r2SCAN+rVV10 gives BaAgScTe3 in Cmcm a ΔHf of -1.35 eV per atom.